AM05 run on ordered Hf0.5Ti0.5O2 [P-42_1m, tetragonal], (100) facet, 9.4 Å film finished: EA = 4.38 eV
PET-MAD-S 1.6+D3(BJ) (machine-learned potential) run on In3TeSeS [Cm, monoclinic] finished: enthalpy of formation = -0.61 eV per atom
DFT (PBEsol) run on Ge3SSeTe [Cm], (010) surface, 8.0 Å film finished: ionisation energy = 4.99 eV
DFT (PBE) run on Sc3AlGa2N6 [C2/m, monoclinic] finished: density = 5.109 g/cc, mean nearest-neighbor separation = 2.145 angstrom, cell parameter a = 5.396 angstrom, b-axis lattice constant = 9.341 angstrom, cell length c = 5.286 angstrom, cell angle beta (conventional cell) = 109.9 °
DFT (PBE) run on Cs2H6SnO6 [R-3] finished: orientationally averaged electronic relative permittivity ε_r,∞ = 2.748, n_∞ (orientational average) = 1.657, signed birefringence (n_ε − n_ω) = 0.026
PBE+D3(BJ) run on TiSSe [R3m, rhombohedral], nanosheet, 2 layers (remark: doubtful: the smearing may have much effect on the result) finished: ionisation energy = 6.18 eV
rev-vdW-DF2+U run on TiIrO4 [Cmmm], (100) surface, 12.8 Å film finished: DOS within ~0.2 eV of E_F = 0.482 states/eV per atom
DFT (r2SCAN) run on ordered Hf0.5Zr1.5NbN3 [P-6m2, hexagonal] finished: enthalpy of formation = -1.67 eV per atom
DFT (PBE) run on Na2TaNbO6 [R-3], (11-20) surface, 11.1 Å film finished: surface energy per unit area = 0.83 J m⁻²
DFT (PBEsol) run on SiC [Pm] finished: DOS within ~0.4 eV of E_F = 0.124 states/eV per atom
DFT (PBEsol) run on NiSi3P4 [Fmm2, orthorhombic], neutral antisite Si on the Ni sublattice, under +0.75% of biaxial strain in the (110) plane, 32-atom cell finished: calculated energy of the lowest unoccupied state relative to the highest occupied state = 0.000 eV
DFT (PBE) run on TiNbB2 [Amm2, orthorhombic] finished: mean atomic volume = 11.0 Å^3/atom
WC run on RuRhAl2, (110)-oriented slab, about 10 Å thick finished: calculated energy gap = 0.00 eV
DFT (PBE) run on ordered Hf0.5Zr0.5V2H4 [I-4, tetragonal] finished: DOS within ~0.4 eV of E_F = 0.502 states/eV per atom, energy of mixing ΔE_mix (reference states: HfV2H4 and ZrV2H4, both in space group I41/a) = -0.435 meV atom⁻¹
DFT (PBE) run on LiCaMg2 [P4/mmm, tetragonal], (110) facet, 10.2 Å film finished: vacuum work function = 3.13 eV
DFT (PBE) run on GaP, substitutional Pb on the Ga site, 1 in 16 finished: cell parameter a = 5.559 angstrom, avg. dopant–NN distance (4 neighbors) = 2.684 angstrom, relative change in mean atomic volume = 2.998 %